TASK gives C at an interstitial site near the interface between (1-100)-oriented 4H-SiC and its SiO2 overlayer (in amorphous SiO2, 5.7 Å from interface 1, coordinated by 1 O and 1 Si in charge state +2 and by 1 O and 2 Si in charge state -2) (remark: one site in one model; includes a wider rearrangement of the stack; its depth differs with its charge; the same calculation in HSE06 missed its lab check) an Et − Ev (+2/0), 4H-SiC of 0.28 eV.